First-principles data

SevenNet-l3i5 (machine-learned potential) run on AgAu [Pmma], 1/1 superlattice finished: G_VRH = 21.36 GPa, Young's modulus E in the Hill approximation = 60.24 GPa, VRH Poisson's ratio = 0.410, v_L (polycrystal) = 3.169 km/s, aggregate shear-wave velocity V_S = 1.236 km/s, Debye temperature from elastic constants = 158.9 K